Relaxed structures from a DFT study of H2 adsorbed on Mo(321) precovered with 9.0 CO per nm²

They can include metastable forms and reference structures, such as a clean host or a free molecule. Learned potentials proposed many of the starting structures, and made any amorphous part.

A slab (C10H2Mo66O10), relaxed in rev-vdW-DF2 with the first 30 atoms held:
88
Lattice="9.9571 0 0 -1.9914 11.1768 0 0 0 25" pbc="T T F"
Mo 0 0 6
Mo 7.966 1.863 6
Mo 5.974 3.726 6
Mo 3.983 5.588 6
Mo 1.991 7.451 6
Mo 0 9.314 6
Mo 2.987 0.532 6.841
Mo 0.996 2.395 6.841
Mo 8.961 4.258 6.841
Mo 6.97 6.121 6.841
Mo 4.978 7.983 6.841
Mo 2.987 9.846 6.841
Mo 5.974 1.065 7.683
Mo 3.983 2.927 7.683
Mo 1.991 4.79 7.683
Mo 0 6.653 7.683
Mo 7.966 8.516 7.683
Mo 5.974 10.379 7.683
Mo 8.961 1.597 8.525
Mo 6.97 3.46 8.525
Mo 4.978 5.322 8.525
Mo 2.987 7.185 8.525
Mo 0.996 9.048 8.525
Mo -0.996 10.911 8.525
Mo 3.983 0.266 9.366
Mo 1.991 2.129 9.366
Mo 0 3.992 9.366
Mo 7.966 5.854 9.366
Mo 5.974 7.717 9.366
Mo 3.983 9.58 9.366
Mo 6.985 0.792 10.175
Mo 4.995 2.656 10.203
Mo 2.984 4.511 10.201
Mo 0.993 6.388 10.192
Mo -1.007 8.248 10.195
Mo 6.965 10.102 10.164
Mo 0.025 1.337 11.043
Mo 6.023 5.04 11.043
Mo 0.007 10.623 11.019
Mo 8.017 3.183 11.068
Mo 4.033 6.893 11.062
Mo 2.014 8.773 11.088
Mo 3.001 1.823 11.913
Mo 1.042 3.724 11.93
Mo -0.964 5.572 11.918
Mo 7.01 7.453 11.917
Mo 4.977 9.319 11.853
Mo 2.992 11.144 11.9
Mo 8.048 0.403 12.679
Mo 6.064 2.258 12.659
Mo 4.081 4.157 12.737
Mo 2.067 6.074 12.695
Mo 0.008 7.932 12.702
Mo 8.01 9.85 12.714
Mo 4.929 6.64 13.533
Mo 1.08 1.1 13.58
Mo 2.898 8.49 13.559
Mo 8.936 2.858 13.667
Mo 6.923 4.783 13.677
Mo 0.992 10.342 13.723
Mo 3.981 1.74 14.324
Mo 5.685 9.055 14.32
C 5.384 3.453 14.392
Mo -0.032 5.528 14.386
C 3.398 5.462 14.423
C 1.26 7.36 14.384
C -0.815 9.345 14.447
C 7.584 1.413 14.485
Mo 1.935 3.786 14.495
Mo 7.814 7.522 14.493
Mo 3.866 11.063 14.474
H 6.761 10.345 15.332
C 1.183 1.892 15.387
C 8.804 3.829 15.394
C 6.732 5.768 15.367
C 1.895 10.567 15.454
O 7.101 1.137 15.627
O 4.986 3.05 15.558
O 3.024 5.126 15.612
O 0.908 6.969 15.557
O -1.123 8.883 15.623
C 4.491 8.317 15.791
H 6.427 9.892 15.931
O 1.488 2.548 16.37
O 9.088 4.442 16.389
O 6.914 6.403 16.38
O 2.663 10.823 16.381
O 3.893 7.944 16.721

A slab (C10H2Mo66O10), relaxed in rev-vdW-DF2 with the first 30 atoms held:
88
Lattice="9.9571 0 0 -1.9914 11.1768 0 0 0 25" pbc="T T F"
Mo 0 0 6
Mo 7.966 1.863 6
Mo 5.974 3.726 6
Mo 3.983 5.588 6
Mo 1.991 7.451 6
Mo 0 9.314 6
Mo 2.987 0.532 6.841
Mo 0.996 2.395 6.841
Mo 8.961 4.258 6.841
Mo 6.97 6.121 6.841
Mo 4.978 7.983 6.841
Mo 2.987 9.846 6.841
Mo 5.974 1.065 7.683
Mo 3.983 2.927 7.683
Mo 1.991 4.79 7.683
Mo 0 6.653 7.683
Mo 7.966 8.516 7.683
Mo 5.974 10.379 7.683
Mo 8.961 1.597 8.525
Mo 6.97 3.46 8.525
Mo 4.978 5.322 8.525
Mo 2.987 7.185 8.525
Mo 0.996 9.048 8.525
Mo -0.996 10.911 8.525
Mo 3.983 0.266 9.366
Mo 1.991 2.129 9.366
Mo 0 3.992 9.366
Mo 7.966 5.854 9.366
Mo 5.974 7.717 9.366
Mo 3.983 9.58 9.366
Mo 6.971 0.788 10.187
Mo 4.998 2.661 10.183
Mo 3.004 4.499 10.202
Mo 0.996 6.378 10.195
Mo -1.006 8.261 10.203
Mo 6.963 10.116 10.198
Mo 0.014 1.32 10.991
Mo 6.015 5.045 11.042
Mo 8.003 3.191 11.103
Mo 4.029 6.902 11.057
Mo 2.036 8.767 11.075
Mo 0.028 10.626 11.077
Mo 2.993 1.83 11.899
Mo 0.992 3.703 11.919
Mo -0.982 5.602 11.892
Mo 7.025 7.446 11.915
Mo 5.002 9.312 11.872
Mo 3 11.149 11.912
Mo 5.968 2.313 12.665
Mo 3.98 4.177 12.708
Mo 2.057 6.057 12.669
Mo 0.055 7.918 12.703
Mo 8.002 9.848 12.73
Mo 8.021 0.482 12.801
Mo 1.032 1.138 13.52
Mo 8.984 2.925 13.5
Mo 4.943 6.592 13.554
Mo 2.911 8.466 13.577
Mo 0.917 10.329 13.594
Mo 6.973 4.772 13.681
Mo 5.769 8.971 14.33
Mo 3.908 1.681 14.432
Mo 0.025 5.407 14.366
C 1.344 7.285 14.438
C -0.762 9.225 14.4
Mo 3.671 10.898 14.408
Mo 2.05 3.674 14.455
Mo 7.87 7.479 14.507
C 5.778 3.266 14.561
C 3.617 5.411 14.595
C 7.602 0.946 14.696
C 1.756 1.556 15.285
C 7.01 5.643 15.447
O 5.232 2.914 15.626
O 0.962 6.891 15.59
O -1.026 8.832 15.614
H 6.841 10.108 15.564
O 3.09 5.067 15.681
O 7.218 0.989 15.839
C -0.385 4.046 15.819
C 4.545 8.191 15.757
C 2.261 10.478 15.8
O 2.508 2.158 16.118
H 6.346 9.729 16.077
O 7.185 6.333 16.422
O 9.351 3.338 16.721
O 3.993 7.799 16.711
O 1.568 10.233 16.714

A slab (C10H2Mo66O10), relaxed in rev-vdW-DF2 with the first 30 atoms held:
88
Lattice="9.9571 0 0 -1.9914 11.1768 0 0 0 25" pbc="T T F"
Mo 0 0 6
Mo 7.966 1.863 6
Mo 5.974 3.726 6
Mo 3.983 5.588 6
Mo 1.991 7.451 6
Mo 0 9.314 6
Mo 2.987 0.532 6.841
Mo 0.996 2.395 6.841
Mo 8.961 4.258 6.841
Mo 6.97 6.121 6.841
Mo 4.978 7.983 6.841
Mo 2.987 9.846 6.841
Mo 5.974 1.065 7.683
Mo 3.983 2.927 7.683
Mo 1.991 4.79 7.683
Mo 0 6.653 7.683
Mo 7.966 8.516 7.683
Mo 5.974 10.379 7.683
Mo 8.961 1.597 8.525
Mo 6.97 3.46 8.525
Mo 4.978 5.322 8.525
Mo 2.987 7.185 8.525
Mo 0.996 9.048 8.525
Mo -0.996 10.911 8.525
Mo 3.983 0.266 9.366
Mo 1.991 2.129 9.366
Mo 0 3.992 9.366
Mo 7.966 5.854 9.366
Mo 5.974 7.717 9.366
Mo 3.983 9.58 9.366
Mo 6.971 0.793 10.182
Mo 4.994 2.66 10.181
Mo 3.002 4.504 10.207
Mo 1 6.378 10.198
Mo -1.005 8.251 10.202
Mo 6.962 10.11 10.193
Mo 0.012 1.33 11.002
Mo 6.017 5.049 11.041
Mo 7.991 3.19 11.065
Mo 4.034 6.907 11.059
Mo 2.035 8.763 11.074
Mo 0.028 10.623 11.08
Mo 2.995 1.826 11.9
Mo 1.013 3.681 11.905
Mo -0.964 5.573 11.918
Mo 7.028 7.448 11.916
Mo 5.002 9.322 11.866
Mo 2.999 11.151 11.909
Mo 5.978 2.313 12.656
Mo 3.981 4.172 12.709
Mo 2.042 6.053 12.685
Mo 0.045 7.927 12.706
Mo 7.999 9.848 12.726
Mo 8.023 0.481 12.774
Mo 1.042 1.128 13.543
Mo 8.996 2.912 13.624
Mo 4.932 6.602 13.552
Mo 2.906 8.476 13.582
Mo 0.915 10.318 13.592
Mo 6.957 4.775 13.668
Mo 0.085 5.436 14.289
Mo 5.759 8.983 14.327
Mo 3.902 1.674 14.435
C -0.779 9.235 14.403
Mo 3.686 10.93 14.411
C 5.716 3.273 14.526
Mo 2.023 3.691 14.473
C 1.365 7.338 14.465
Mo 7.853 7.489 14.507
C 3.596 5.413 14.58
C 7.604 1.064 14.655
C 1.765 1.547 15.301
C 6.895 5.688 15.408
C 8.935 3.518 15.548
H 6.824 10.174 15.503
O 5.199 2.94 15.613
O 0.925 6.882 15.576
O -1.043 8.839 15.616
O 3.081 5.066 15.676
O 7.158 0.989 15.786
C 4.536 8.233 15.77
C 2.301 10.521 15.834
H 6.355 9.79 16.041
O 2.494 2.166 16.137
O 7.094 6.332 16.41
O 8.943 3.723 16.702
O 3.985 7.844 16.726
O 1.622 10.276 16.756

A slab (C10H2Mo66O10), relaxed in rev-vdW-DF2 with the first 30 atoms held:
88
Lattice="9.9571 0 0 -1.9914 11.1768 0 0 0 25" pbc="T T F"
Mo 0 0 6
Mo 7.966 1.863 6
Mo 5.974 3.726 6
Mo 3.983 5.588 6
Mo 1.991 7.451 6
Mo 0 9.314 6
Mo 2.987 0.532 6.841
Mo 0.996 2.395 6.841
Mo 8.961 4.258 6.841
Mo 6.97 6.121 6.841
Mo 4.978 7.983 6.841
Mo 2.987 9.846 6.841
Mo 5.974 1.065 7.683
Mo 3.983 2.927 7.683
Mo 1.991 4.79 7.683
Mo 0 6.653 7.683
Mo 7.966 8.516 7.683
Mo 5.974 10.379 7.683
Mo 8.961 1.597 8.525
Mo 6.97 3.46 8.525
Mo 4.978 5.322 8.525
Mo 2.987 7.185 8.525
Mo 0.996 9.048 8.525
Mo -0.996 10.911 8.525
Mo 3.983 0.266 9.366
Mo 1.991 2.129 9.366
Mo 0 3.992 9.366
Mo 7.966 5.854 9.366
Mo 5.974 7.717 9.366
Mo 3.983 9.58 9.366
Mo 6.979 0.786 10.184
Mo 4.995 2.651 10.205
Mo 2.999 4.505 10.193
Mo 0.983 6.385 10.199
Mo -0.999 8.258 10.184
Mo 6.961 10.106 10.17
Mo 8.018 3.173 11.043
Mo 4.022 6.907 11.019
Mo 0.005 10.629 11.017
Mo 0.028 1.333 11.055
Mo 6.037 5.058 11.076
Mo 2.023 8.771 11.084
Mo 2.99 1.836 11.95
Mo 1.038 3.726 11.915
Mo -0.938 5.591 11.918
Mo 7.009 7.473 11.896
Mo 4.979 9.285 11.886
Mo 2.986 11.144 11.904
Mo 8 0.415 12.689
Mo 6.016 2.288 12.683
Mo 4.095 4.219 12.661
Mo 2.112 6.027 12.718
Mo 0.063 7.956 12.691
Mo 7.985 9.82 12.719
Mo 6.979 4.764 13.534
Mo 0.983 1.046 13.577
Mo 2.917 8.477 13.565
Mo 8.943 2.885 13.66
Mo 5.036 6.596 13.711
Mo 0.967 10.397 13.665
Mo 2.044 3.577 14.4
C 5.507 3.579 14.429
Mo -0.144 5.648 14.449
C 1.297 7.293 14.369
Mo 5.619 9.073 14.385
C -0.793 9.326 14.418
Mo 3.829 11.038 14.435
C 7.629 1.396 14.501
Mo 4.002 1.921 14.475
C 3.378 5.521 14.468
Mo 7.916 7.436 14.458
H 6.868 10.315 15.216
C 0.843 1.961 15.339
C 8.691 3.916 15.322
C 1.718 10.995 15.341
C 6.091 6.599 15.41
O 7.132 1.116 15.618
O 5.099 3.28 15.604
O 2.966 5.036 15.574
O 0.965 6.973 15.576
O -1.065 8.848 15.595
C 4.284 8.923 15.899
H 6.545 9.911 15.868
O 4.406 0.46 16.175
O 1.17 2.596 16.327
O 8.874 4.587 16.313
O 6.856 6.657 16.364
O 3.615 8.76 16.843

A slab (C10H2Mo66O10), relaxed in rev-vdW-DF2 with the first 30 atoms held:
88
Lattice="9.9571 0 0 -1.9914 11.1768 0 0 0 25" pbc="T T F"
Mo 0 0 6
Mo 7.966 1.863 6
Mo 5.974 3.726 6
Mo 3.983 5.588 6
Mo 1.991 7.451 6
Mo 0 9.314 6
Mo 2.987 0.532 6.841
Mo 0.996 2.395 6.841
Mo 8.961 4.258 6.841
Mo 6.97 6.121 6.841
Mo 4.978 7.983 6.841
Mo 2.987 9.846 6.841
Mo 5.974 1.065 7.683
Mo 3.983 2.927 7.683
Mo 1.991 4.79 7.683
Mo 0 6.653 7.683
Mo 7.966 8.516 7.683
Mo 5.974 10.379 7.683
Mo 8.961 1.597 8.525
Mo 6.97 3.46 8.525
Mo 4.978 5.322 8.525
Mo 2.987 7.185 8.525
Mo 0.996 9.048 8.525
Mo -0.996 10.911 8.525
Mo 3.983 0.266 9.366
Mo 1.991 2.129 9.366
Mo 0 3.992 9.366
Mo 7.966 5.854 9.366
Mo 5.974 7.717 9.366
Mo 3.983 9.58 9.366
Mo 6.969 0.784 10.19
Mo 5 2.66 10.199
Mo 3.009 4.489 10.205
Mo 0.997 6.381 10.191
Mo -1.001 8.265 10.19
Mo 6.955 10.123 10.192
Mo 0.012 1.322 11.009
Mo 6.02 5.04 11.047
Mo 0.006 10.64 11.029
Mo 8.004 3.183 11.111
Mo 4.038 6.896 11.058
Mo 2.032 8.772 11.073
Mo 2.999 1.812 11.936
Mo 1.002 3.706 11.932
Mo -0.974 5.603 11.883
Mo 7.041 7.437 11.89
Mo 5.008 9.297 11.871
Mo 3.01 11.153 11.911
Mo 5.977 2.301 12.702
Mo 3.997 4.161 12.741
Mo 2.067 6.065 12.661
Mo 0.036 7.933 12.697
Mo 8.005 9.857 12.694
Mo 8.04 0.502 12.852
Mo 9.007 2.948 13.498
Mo 4.972 6.631 13.546
Mo 1.072 1.143 13.577
Mo 2.918 8.457 13.56
Mo 6.978 4.761 13.674
Mo 0.93 10.321 13.657
Mo 5.778 8.983 14.284
Mo 3.83 10.85 14.289
Mo -0.007 5.454 14.368
C 1.298 7.28 14.389
C -0.805 9.339 14.425
Mo 2.07 3.741 14.457
Mo 7.87 7.484 14.477
Mo 3.945 1.737 14.586
C 5.789 3.256 14.593
C 3.611 5.468 14.574
C 7.999 0.902 14.84
C 1.727 1.715 15.32
C 1.855 10.748 15.326
C 6.99 5.671 15.423
O 0.944 6.937 15.572
O -1.172 8.929 15.603
O 5.266 2.986 15.699
O 3.08 5.167 15.672
C 4.469 8.55 15.78
C -0.311 4.177 15.918
O 7.979 1.118 16
O 4.62 0.146 16.15
O 2.44 2.311 16.184
O 7.147 6.37 16.396
O 3.836 8.285 16.729
O -0.465 3.564 16.895
H -1.325 10.825 17.622
H 0.359 0.299 17.839

A slab (C10H2Mo66O10), relaxed in rev-vdW-DF2 with the first 30 atoms held:
88
Lattice="9.9571 0 0 -1.9914 11.1768 0 0 0 25" pbc="T T F"
Mo 0 0 6
Mo 7.966 1.863 6
Mo 5.974 3.726 6
Mo 3.983 5.588 6
Mo 1.991 7.451 6
Mo 0 9.314 6
Mo 2.987 0.532 6.842
Mo 0.996 2.395 6.842
Mo 8.961 4.258 6.842
Mo 6.97 6.121 6.842
Mo 4.978 7.983 6.842
Mo 2.987 9.846 6.842
Mo 5.974 1.064 7.683
Mo 3.983 2.927 7.683
Mo 1.991 4.79 7.683
Mo 0 6.653 7.683
Mo 7.966 8.516 7.683
Mo 5.974 10.378 7.683
Mo 8.961 1.597 8.525
Mo 6.97 3.46 8.525
Mo 4.978 5.322 8.525
Mo 2.987 7.185 8.525
Mo 0.996 9.048 8.525
Mo -0.996 10.911 8.525
Mo 3.983 0.266 9.366
Mo 1.991 2.129 9.366
Mo 0 3.992 9.366
Mo 7.966 5.854 9.366
Mo 5.974 7.717 9.366
Mo 3.983 9.58 9.366
Mo 6.969 0.784 10.19
Mo 5 2.659 10.199
Mo 3.009 4.488 10.206
Mo 0.997 6.381 10.192
Mo -1.001 8.265 10.19
Mo 6.955 10.123 10.192
Mo 0.012 1.322 11.009
Mo 6.02 5.04 11.047
Mo 0.006 10.641 11.029
Mo 8.004 3.183 11.111
Mo 4.038 6.896 11.059
Mo 2.032 8.772 11.073
Mo 2.999 1.811 11.936
Mo 1.001 3.706 11.932
Mo -0.974 5.603 11.883
Mo 7.041 7.437 11.889
Mo 5.008 9.297 11.871
Mo 3.01 11.153 11.911
Mo 5.976 2.3 12.702
Mo 3.997 4.16 12.741
Mo 2.067 6.065 12.661
Mo 0.036 7.933 12.697
Mo 8.005 9.857 12.694
Mo 8.04 0.502 12.852
Mo 9.007 2.948 13.498
Mo 4.972 6.631 13.546
Mo 1.071 1.142 13.577
Mo 2.917 8.457 13.56
Mo 6.978 4.761 13.673
Mo 0.93 10.321 13.657
Mo 5.777 8.982 14.284
Mo 3.831 10.85 14.29
Mo -0.008 5.455 14.368
C 1.296 7.28 14.389
C -0.806 9.339 14.425
Mo 2.07 3.74 14.457
Mo 7.869 7.484 14.476
Mo 3.944 1.737 14.586
C 5.786 3.257 14.592
C 3.608 5.469 14.573
C 7.99 0.913 14.837
C 1.726 1.714 15.321
C 1.855 10.748 15.326
C 6.988 5.67 15.423
O 0.943 6.937 15.572
O -1.172 8.928 15.603
O 5.264 2.988 15.698
O 3.079 5.167 15.672
C 4.469 8.552 15.78
C -0.31 4.178 15.919
O 7.964 1.135 15.996
O 4.62 0.146 16.15
O 2.438 2.309 16.185
O 7.146 6.369 16.396
O 3.835 8.286 16.729
O -0.463 3.566 16.896
H -1.44 10.809 17.596
H 0.229 0.279 17.804

A slab (C10H2Mo66O10), relaxed in rev-vdW-DF2 with the first 30 atoms held:
88
Lattice="9.9571 0 0 -1.9914 11.1768 0 0 0 25" pbc="T T F"
Mo 0 0 6
Mo 7.966 1.863 6
Mo 5.974 3.726 6
Mo 3.983 5.588 6
Mo 1.991 7.451 6
Mo 0 9.314 6
Mo 2.987 0.532 6.841
Mo 0.996 2.395 6.841
Mo 8.961 4.258 6.841
Mo 6.97 6.121 6.841
Mo 4.978 7.983 6.841
Mo 2.987 9.846 6.841
Mo 5.974 1.065 7.683
Mo 3.983 2.927 7.683
Mo 1.991 4.79 7.683
Mo 0 6.653 7.683
Mo 7.966 8.516 7.683
Mo 5.974 10.379 7.683
Mo 8.961 1.597 8.525
Mo 6.97 3.46 8.525
Mo 4.978 5.322 8.525
Mo 2.987 7.185 8.525
Mo 0.996 9.048 8.525
Mo -0.996 10.911 8.525
Mo 3.983 0.266 9.366
Mo 1.991 2.129 9.366
Mo 0 3.992 9.366
Mo 7.966 5.854 9.366
Mo 5.974 7.717 9.366
Mo 3.983 9.58 9.366
Mo 6.983 0.788 10.164
Mo 4.997 2.657 10.206
Mo 2.99 4.509 10.209
Mo 0.994 6.388 10.197
Mo -0.999 8.246 10.184
Mo 6.959 10.102 10.156
Mo 0.03 1.344 11.045
Mo 0.009 10.628 11.012
Mo 8.017 3.18 11.07
Mo 6.028 5.04 11.05
Mo 4.037 6.891 11.066
Mo 2.014 8.77 11.092
Mo 2.993 1.823 11.938
Mo 1.043 3.721 11.937
Mo -0.956 5.573 11.919
Mo 7.025 7.441 11.898
Mo 4.976 9.315 11.871
Mo 2.999 11.145 11.901
Mo 8.029 0.426 12.679
Mo 6.047 2.259 12.65
Mo 4.088 4.163 12.735
Mo 2.064 6.077 12.712
Mo -0.002 7.957 12.715
Mo 7.993 9.859 12.659
Mo 4.946 6.669 13.544
Mo 1.069 1.065 13.622
Mo 2.885 8.489 13.567
Mo 8.964 2.857 13.678
Mo 6.933 4.771 13.676
Mo 0.981 10.352 13.719
Mo 4.012 1.744 14.346
Mo 5.706 9.027 14.285
C 5.435 3.443 14.407
Mo -0.043 5.537 14.388
C 3.4 5.488 14.425
C 1.226 7.372 14.389
C -0.895 9.505 14.445
Mo 1.97 3.781 14.481
Mo 7.825 7.533 14.469
Mo 3.885 11.008 14.467
C 7.738 1.287 14.555
C 1.164 1.914 15.402
C 8.798 3.823 15.4
C 6.747 5.793 15.35
C 1.886 10.625 15.44
O 5.026 3.05 15.572
O 3.025 5.139 15.61
O 0.865 6.993 15.567
O -1.278 9.032 15.594
O 7.229 1.006 15.665
C 4.487 8.441 15.81
O 1.468 2.577 16.377
O 9.073 4.433 16.398
O 6.927 6.433 16.361
O 2.641 10.921 16.368
O 3.874 8.105 16.744
H 7.35 9.941 18.341
H 6.71 10.297 18.504

A slab (C10H2Mo66O10), relaxed in rev-vdW-DF2 with the first 30 atoms held:
88
Lattice="9.9571 0 0 -1.9914 11.1768 0 0 0 25" pbc="T T F"
Mo 0 0 6
Mo 7.966 1.863 6
Mo 5.974 3.726 6
Mo 3.983 5.588 6
Mo 1.991 7.451 6
Mo 0 9.314 6
Mo 2.987 0.532 6.841
Mo 0.996 2.395 6.841
Mo 8.961 4.258 6.841
Mo 6.97 6.121 6.841
Mo 4.978 7.983 6.841
Mo 2.987 9.846 6.841
Mo 5.974 1.065 7.683
Mo 3.983 2.927 7.683
Mo 1.991 4.79 7.683
Mo 0 6.653 7.683
Mo 7.966 8.516 7.683
Mo 5.974 10.379 7.683
Mo 8.961 1.597 8.525
Mo 6.97 3.46 8.525
Mo 4.978 5.322 8.525
Mo 2.987 7.185 8.525
Mo 0.996 9.048 8.525
Mo -0.996 10.911 8.525
Mo 3.983 0.266 9.366
Mo 1.991 2.129 9.366
Mo 0 3.992 9.366
Mo 7.966 5.854 9.366
Mo 5.974 7.717 9.366
Mo 3.983 9.58 9.366
Mo 6.967 0.789 10.183
Mo 4.998 2.662 10.184
Mo 3.007 4.503 10.209
Mo 1.001 6.379 10.202
Mo -1 8.251 10.195
Mo 6.959 10.116 10.186
Mo 0.01 1.33 11.002
Mo 6.022 5.048 11.049
Mo 7.994 3.188 11.068
Mo 4.035 6.903 11.059
Mo 2.033 8.762 11.074
Mo 0.033 10.629 11.075
Mo 2.995 1.829 11.903
Mo 1.017 3.679 11.909
Mo -0.96 5.58 11.923
Mo 7.037 7.442 11.901
Mo 5.005 9.315 11.87
Mo 3.011 11.157 11.911
Mo 5.988 2.31 12.666
Mo 3.983 4.176 12.713
Mo 2.038 6.059 12.69
Mo 0.037 7.946 12.719
Mo 7.995 9.85 12.69
Mo 8.032 0.485 12.822
Mo 1.049 1.13 13.561
Mo 9.027 2.931 13.607
Mo 4.95 6.635 13.561
Mo 2.897 8.474 13.582
Mo 0.901 10.323 13.583
Mo 6.967 4.763 13.675
Mo 0.09 5.443 14.295
Mo 5.767 8.991 14.282
Mo 3.929 1.668 14.446
C -0.834 9.334 14.414
Mo 3.647 10.882 14.427
Mo 2.056 3.701 14.477
C 1.348 7.364 14.469
Mo 7.851 7.498 14.485
C 5.789 3.216 14.557
C 3.619 5.428 14.58
C 7.719 0.692 14.774
C 1.786 1.579 15.307
C 6.906 5.701 15.404
C 8.954 3.507 15.545
O 5.277 2.875 15.643
O 0.889 6.911 15.578
O -1.163 8.938 15.606
O 3.098 5.093 15.678
C 4.544 8.305 15.766
O 7.345 0.662 15.922
C 2.261 10.508 15.858
O 2.524 2.181 16.146
O 7.099 6.358 16.399
O 8.966 3.719 16.697
O 4.004 7.918 16.729
O 1.59 10.27 16.786
H 6.954 9.021 18.57
H 6.262 9.244 18.759

A slab (C10Mo66O10), relaxed in rev-vdW-DF2 with the first 30 atoms held:
86
Lattice="9.9571 0 0 -1.9914 11.1768 0 0 0 25" pbc="T T F"
Mo 0 0 6
Mo 7.966 1.863 6
Mo 5.974 3.726 6
Mo 3.983 5.588 6
Mo 1.991 7.451 6
Mo 0 9.314 6
Mo 2.987 0.532 6.841
Mo 0.996 2.395 6.841
Mo 8.961 4.258 6.841
Mo 6.97 6.121 6.841
Mo 4.978 7.983 6.841
Mo 2.987 9.846 6.841
Mo 5.974 1.065 7.683
Mo 3.983 2.927 7.683
Mo 1.991 4.79 7.683
Mo 0 6.653 7.683
Mo 7.966 8.516 7.683
Mo 5.974 10.379 7.683
Mo 8.961 1.597 8.525
Mo 6.97 3.46 8.525
Mo 4.978 5.322 8.525
Mo 2.987 7.185 8.525
Mo 0.996 9.048 8.525
Mo -0.996 10.911 8.525
Mo 3.983 0.266 9.366
Mo 1.991 2.129 9.366
Mo 0 3.992 9.366
Mo 7.966 5.854 9.366
Mo 5.974 7.717 9.366
Mo 3.983 9.58 9.366
Mo 6.968 0.785 10.182
Mo 5 2.663 10.185
Mo 3.007 4.498 10.203
Mo 0.997 6.379 10.198
Mo -1.002 8.26 10.199
Mo 6.961 10.118 10.192
Mo 0.011 1.321 10.992
Mo 6.02 5.045 11.049
Mo 8.002 3.187 11.103
Mo 4.028 6.898 11.057
Mo 2.034 8.767 11.074
Mo 0.032 10.632 11.075
Mo 2.995 1.835 11.9
Mo 0.995 3.704 11.922
Mo -0.982 5.601 11.898
Mo 7.036 7.441 11.902
Mo 5.002 9.303 11.874
Mo 3.008 11.154 11.914
Mo 5.978 2.312 12.671
Mo 3.981 4.184 12.716
Mo 2.053 6.063 12.674
Mo 0.05 7.931 12.713
Mo 8 9.853 12.697
Mo 8.024 0.476 12.834
Mo 1.037 1.15 13.528
Mo 8.996 2.928 13.496
Mo 4.956 6.618 13.561
Mo 2.898 8.467 13.578
Mo 0.903 10.335 13.589
Mo 6.979 4.768 13.69
Mo 5.777 8.988 14.274
Mo 3.934 1.669 14.44
Mo 0.032 5.41 14.367
C 1.337 7.294 14.448
C -0.801 9.284 14.4
Mo 3.644 10.863 14.424
Mo 2.082 3.681 14.46
Mo 7.86 7.502 14.498
C 5.877 3.198 14.593
C 3.645 5.42 14.606
C 7.733 0.571 14.798
C 1.787 1.569 15.285
C 6.984 5.671 15.441
O 0.94 6.905 15.599
O -1.122 8.918 15.608
O 5.337 2.821 15.651
O 3.111 5.086 15.69
C -0.417 4.023 15.781
C 4.572 8.29 15.768
C 2.246 10.444 15.828
O 7.402 0.584 15.957
O 2.539 2.173 16.119
O 7.153 6.368 16.412
O 9.291 3.285 16.654
O 4.05 7.908 16.741
O 1.56 10.198 16.745
